Calculated properties

Within DFT (PBEsol), W/Rh(111) (single adatom, 1.5% biaxial tensile strain) is found to have a d(ad–Rh), shortest, most stable site of 2.28 Å, a vertical adatom height in the most favourable adsorption site, referenced to the clean surface's outermost atom of 1.59 Å, a Bader charge q in the most favorable site of 0.75 e, a Hirshfeld spin moment (absolute value) of the adsorbed atom at its global-minimum adsorption site of 0.00 μB and a hcp−fcc hollow-site energy difference of -0.193 eV.
CHCCHCC on Al/Co-terminated CoAl(110) with 5.5 preadsorbed AlCl per nm² (in-plane cell area 0.91 nm²) was studied in rev-vdW-DF2 (remark: an adsorbed state may be short-lived), where its net Bader charge of the adsorbate equals -2.29 e, its ΔWF on adsorption equals 0.08 eV and its highest harmonic vibrational frequency of the adsorbate equals 3054 cm-1.
Iridium on the indium site (Ir_In) in bixbyite In2O3 (charge +2, spin 1, on the In site with 6 O at a mean 2.18 Å, about Ci symmetry, nucleus: O with 1 Ir at 1.91 Å and 3 In at 2.27 to 2.40 Å, 1.91 Å from the atom with the most spin, mean of 2 alike) was studied in PBEsol on HSE06 geometries, where its isotropic ¹⁷O HFCC equals -4.50 MHz, its A_dip(¹⁷O) (A∥ = A_iso + 2A_dip) equals 8.87 MHz, its ¹⁷O quadrupole coupling constant equals -2.89 MHz and its spin density integrated over the atom's Voronoi cell equals 0.233 electrons.
Within r²SCAN+rVV10, (Si, Ti) co-doped monoclinic ZrO2 (P21/c) with 3.12% Si and 3.12% Ti on the cation sites (relaxed lattice parameters and positions (zero stress), one Zr30SiTiO64 SQS, no configurational averaging) (remark: not checked against measurements) is found to have a smallest pseudocubic lattice constant of 5.147 Å, a bpc (apc ≤ bpc ≤ cpc) of 5.172 Å and a maximum pseudocubic lattice parameter of 5.335 Å.